DFT results

[DFT-PBEsol] Pd2La3 (I4/mmm, #139): min. optical phonon freq. at Γ (imag. as negative) = 25.60 cm^-1
[PET-OMat-S (machine-learned potential)] La2PdPtAu2Al4 (Amm2): min. optical phonon freq. at Γ (imag. as negative) = 50.53 cm^-1
[SevenNet-0 (machine-learned potential)] Ga3PtFe2 (P4/mmm, #123): min. optical phonon freq. at Γ (imag. as negative) = 60.76 cm^-1
[r²SCAN+D3(BJ)] C14H16Ag2N6O8 (P-1, #2), under 2 GPa pressure: min. optical phonon freq. at Γ (imag. as negative) = 45.06 cm^-1
[DFT (LDA)] zincblende GaSb, biaxially strained by -2.4% in the (001) plane, cell otherwise fixed: min. optical phonon freq. at Γ (imag. as negative) = 245.0 cm^-1
[SevenNet-l3i5 (machine-learned potential)] BeSnPb2Te4 (C2/m, #12): min. optical phonon freq. at Γ (imag. as negative) = -216.6 cm^-1
[DFT-PBEsol] Ta2NbSiC4 (P3m1, #156): min. optical phonon freq. at Γ (imag. as negative) = 66.49 cm^-1
[Stillinger-Weber (force field)] Zn3Hg2Cd3S8 (P3m1, #156): min. optical phonon freq. at Γ (imag. as negative) = 26.36 cm^-1
[SevenNet-l3i5 (machine-learned potential)] NaAg3VTe4 (P-43m): min. optical phonon freq. at Γ (imag. as negative) = -28.03 cm^-1
[PET-MAD-S 1.6 (machine-learned potential)] B7N5P2 (I-4m2): min. optical phonon freq. at Γ (imag. as negative) = 206.4 cm^-1
[r²SCAN+D3(BJ)] C24H12Cl4N4O2S8 (P-1, #2), under 2 GPa pressure: min. optical phonon freq. at Γ (imag. as negative) = 48.87 cm^-1
[MACE-MPA-0 (machine-learned potential)] Sn4PtNiFe2V4 (I-4, #82): min. optical phonon freq. at Γ (imag. as negative) = 67.60 cm^-1
[MACE-MPA-0 (machine-learned potential)] NiPd2SiGe2 (P-4m2, #115): min. optical phonon freq. at Γ (imag. as negative) = 66.65 cm^-1
[DFT (LDA)] Ir6CrHf (P4/mmm, #123): min. optical phonon freq. at Γ (imag. as negative) = 55.50 cm^-1
[SevenNet-l3i5 (machine-learned potential)] Rh2ZnSe4 (C2/m, #12): min. optical phonon freq. at Γ (imag. as negative) = 43.43 cm^-1
[PET-OMat-S (machine-learned potential)] PbTa2 (I4/mmm, #139): min. optical phonon freq. at Γ (imag. as negative) = 113.6 cm^-1